Simulation summary

* Si<sub>2</sub>CGe [P3m1], (11-20)-oriented surface, slab thickness = 5.1 Å: DFT-PBEsol D(E) averaged from about 0.2 eV below to about 0.2 eV above E<sub>F</sub> 0.446 states/eV per atom
* CoWP [Pnma], (0 0 1)-oriented surface, slab thickness = 6.7 Å: DFT-PBE D(E) averaged from about 0.2 eV below to about 0.2 eV above E<sub>F</sub> 0.700 states/eV per atom
* TaMoS<sub>4</sub> [Pm], nanosheet, 2-layer slab: DFT (LDA) (remark: doubtful: the average over energy may be far from the value at the Fermi level itself, and can even change the other way) D(E) averaged from about 0.2 eV below to about 0.2 eV above E<sub>F</sub> 0.447 states/eV per atom
* L12 Ni<sub>3</sub>Fe [Pm-3m]: DFT-r2SCAN D(E) averaged from about 0.2 eV below to about 0.2 eV above E<sub>F</sub> 0.571 states/eV per atom, average v<sub>F</sub> 3.981 10⁵ m/s, spin polarization near E<sub>F</sub> -55.56 %, largest on-site spin moment 3.160 μ_B [measured: ordered moment 3 μB (for Fe, ordered alloy, approximate value, neutron scattering)]
* HfPtGe<sub>2</sub> [Pmn2<sub>1</sub>]: DFT-PBEsol D(E) averaged from about 0.2 eV below to about 0.2 eV above E<sub>F</sub> 0.386 states/eV per atom
* AgInSn [P3m1], (11-20)-oriented surface, slab thickness = 3.5 Å: r2SCAN+D3(BJ) D(E) averaged from about 0.2 eV below to about 0.2 eV above E<sub>F</sub> 0.737 states/eV per atom
* rock-salt lanthanum antimonide, (0 0 1)-oriented surface, slab thickness = 16.1 Å: DFT-PBEsol D(E) averaged from about 0.2 eV below to about 0.2 eV above E<sub>F</sub> 0.117 states/eV per atom
* ZrTiSi<sub>4</sub> [P2<sub>1</sub>/m], (0 1 0)-oriented surface, slab thickness = 7.3 Å: DFT-PBE D(E) averaged from about 0.2 eV below to about 0.2 eV above E<sub>F</sub> 0.447 states/eV per atom
* GeSiCSn [P3m1], (11-20) surface, 5.6 Å film: DFT-PBE D(E) averaged from about 0.2 eV below to about 0.2 eV above E<sub>F</sub> 0.350 states/eV per atom
* L12-ordered Au<sub>3</sub>Cu: RPBE D(E) averaged from about 0.2 eV below to about 0.2 eV above E<sub>F</sub> 0.316 states/eV per atom, average v<sub>F</sub> 8.376 10⁵ m/s
* NiSi (nickel monosilicide) [Pmmn], (0 0 1)-oriented surface, slab thickness = 14.0 Å: DFT-r2SCAN D(E) averaged from about 0.2 eV below to about 0.2 eV above E<sub>F</sub> 0.359 states/eV per atom
* δ′-NbN [P63/mmc], (10-10) surface, 10.3 Å film: DFT-PBE D(E) averaged from about 0.2 eV below to about 0.2 eV above E<sub>F</sub> 0.521 states/eV per atom
* fcc lanthanum, (0 0 1)-oriented surface, slab thickness = 7.7 Å: DFT (LDA) D(E) averaged from about 0.2 eV below to about 0.2 eV above E<sub>F</sub> 1.418 states/eV per atom
* Cu<sub>3</sub>Sn, thin (0001)-oriented layer, approx. thickness 8 Å, Ga instead of the outermost Sn: DFT-PBEsol D(E) averaged from about 0.2 eV below to about 0.2 eV above E<sub>F</sub> 0.444 states/eV per atom
* L21 LaCu<sub>2</sub>In, (1 1 0)-oriented surface, slab thickness = 9.6 Å: DFT-r2SCAN D(E) averaged from about 0.2 eV below to about 0.2 eV above E<sub>F</sub> 0.657 states/eV per atom
* Mn<sub>3</sub>Sn [P6<sub>3</sub>/mmc], (0001)-oriented surface, slab thickness = 4.3 Å: DFT-r2SCAN D(E) averaged from about 0.2 eV below to about 0.2 eV above E<sub>F</sub> 0.787 states/eV per atom, spin polarization near E<sub>F</sub> -49.46 %, largest on-site spin moment 3.780 μ_B
* Fe<sub>2</sub>Ni [Cmme], (1 1 0)-oriented surface, slab thickness = 5.8 Å: DFT (LDA) D(E) averaged from about 0.2 eV below to about 0.2 eV above E<sub>F</sub> 1.367 states/eV per atom, spin polarization near E<sub>F</sub> -32.47 %, largest on-site spin moment 2.724 μ_B
* Co2CuAl [C2/c], (001) surface, 6.2 Å film: DFT-r2SCAN D(E) averaged from about 0.2 eV below to about 0.2 eV above E<sub>F</sub> 0.524 states/eV per atom, spin polarization near E<sub>F</sub> -38.33 %, largest on-site spin moment 1.818 μ_B
* Ti3O5 [Cmcm], (001) surface, 14.9 Å film: DFT-r2SCAN D(E) averaged from about 0.2 eV below to about 0.2 eV above E<sub>F</sub> 0.338 states/eV per atom, spin polarization near E<sub>F</sub> 20.86 %, largest on-site spin moment 0.531 μ_B
* CdI2-type iron(II) bromide, nanosheet, 2-layer slab: DFT (LDA) D(E) averaged from about 0.2 eV below to about 0.2 eV above E<sub>F</sub> 1.023 states/eV per atom, spin polarization near E<sub>F</sub> -100 %, largest on-site spin moment 3.442 μ_B
* Cu<sub>3</sub>Pt [Pm-3m], (1 1 1)-oriented surface, slab thickness = 4.2 Å: DFT-PBEsol (remark: doubtful) D(E) averaged from about 0.2 eV below to about 0.2 eV above E<sub>F</sub> 0.480 states/eV per atom
* NiAs-type MoN [P63/mmc]: optB88-vdW D(E) averaged from about 0.2 eV below to about 0.2 eV above E<sub>F</sub> 0.825 states/eV per atom, average v<sub>F</sub> 3.528 10⁵ m/s
* YNi, thin (001)-oriented layer, approx. thickness 11 Å, Al instead of the outermost Ni: DFT-PBE D(E) averaged from about 0.2 eV below to about 0.2 eV above E<sub>F</sub> 1.001 states/eV per atom
* TiVSi2 [Immm], (100) surface, 3.4 Å film: RPBE D(E) averaged from about 0.2 eV below to about 0.2 eV above E<sub>F</sub> 0.954 states/eV per atom